First-principles data

The (0 1 0) surface plane of GaAl3S6 [Cm, No. 8] (thickness t = 3.6 Å) was studied in vdW-DF, where its ionisation energy equals 5.5 eV.
Within DFT-PBE, the (0001) surface plane of CO2 [P3_221, No. 154] (thickness t = 7.7 Å) is found to have an ionisation energy of 9.2 eV.